First-principles data

According to r2SCAN-D4//ωB97X-D3(BJ), the gas-phase dissociation ZrCl(NH2)2 → ZrCl(NH2) + NH2 (remark: not checked against measurements; a ground state's spin is unsure) has an energy required to break the bond at T = 0 K of 4.41 eV.
According to PBE0-D3(BJ)//ωB97X-D3(BJ), the gas-phase dissociation GaCl2(OtBu) → GaCl(OtBu) + Cl (remark: not checked against measurements) has an energy required to break the bond at T = 0 K of 4.12 eV.
According to r2SCAN-D4//ωB97X-D3(BJ), the loss of one Ga atom from Ga(SH) to give SH in the gas phase (remark: not checked against measurements) has an energy required to break the bond at T = 0 K of 3.56 eV.
At the ωB97M-V//ωB97X-D3(BJ) level, the gas-phase bond fission of MoF5 yielding MoF4 + F (remark: not checked against measurements) shows an energy required to break the bond at T = 0 K of 3.95 eV.
At the r2SCAN-D4//ωB97X-D3(BJ) level, the gas-phase dissociation Ti(NMe2)(OH) → Ti(OH) + NMe2 (remark: not checked against measurements; a ground state's spin is unsure) shows an energy required to break the bond at T = 0 K of 3.53 eV.
According to CCSD(T)//ωB97X-D3(BJ), the gas-phase dissociation MgCl(NHMe) → Mg(NHMe) + Cl (remark: not checked against measurements) has an energy required to break the bond at T = 0 K of 4.85 eV.
At the CCSD(T)//ωB97X-D3(BJ) level, the gas-phase bond fission of SnH2F yielding SnHF + H (remark: not checked against measurements) shows an energy required to break the bond at T = 0 K of 1.50 eV.
At the ωB97M-V//ωB97X-D3(BJ) level, the gas-phase dissociation Co(SiCl3)(CO) → Co(SiCl3) + CO (remark: not checked against measurements) shows an energy required to break the bond at T = 0 K of 1.27 eV.
At the CCSD(T)//ωB97X-D3(BJ) level, the gas-phase dissociation AlCl(SMe) → Al(SMe) + Cl (remark: not checked against measurements) shows an energy required to break the bond at T = 0 K of 3.30 eV.
At the PBE0-D3(BJ)//ωB97X-D3(BJ) level, the gas-phase dissociation Mo(O)Et → MoEt + O (remark: not checked against measurements) shows an energy required to break the bond at T = 0 K of 5.86 eV.
According to ωB97M-V//ωB97X-D3(BJ), cleavage of the GeF(OH)–OH bond in gas-phase GeF(OH)2 (remark: not checked against measurements) has an energy required to break the bond at T = 0 K of 1.88 eV.
At the B2GP-PLYP-D3(BJ)//ωB97X-D3(BJ) level, the gas-phase dissociation SiMe2(SMe) → SiMe2 + SMe (remark: not checked against measurements) shows an energy required to break the bond at T = 0 K of 2.73 eV.
According to PBE0-D3(BJ)//ωB97X-D3(BJ), the gas-phase dissociation GeH2Me2 → GeH2Me + CH3 (remark: not checked against measurements) has an energy required to break the bond at T = 0 K of 3.28 eV.
According to r2SCAN-D4//ωB97X-D3(BJ), the gas-phase dissociation Si(nBu)Cl2 → Si(nBu)Cl + Cl (remark: not checked against measurements) has an energy required to break the bond at T = 0 K of 3.67 eV.
At the B2GP-PLYP-D3(BJ)//ωB97X-D3(BJ) level, the gas-phase dissociation InMe(SH) → InMe + SH (remark: not checked against measurements) shows an energy required to break the bond at T = 0 K of 1.79 eV.
According to B2GP-PLYP-D3(BJ)//ωB97X-D3(BJ), the gas-phase dissociation Fe(acac) → Fe + acac (acac: acetylacetonato) (remark: not checked against measurements; a ground state's spin is unsure) has an energy required to break the bond at T = 0 K of 3.46 eV.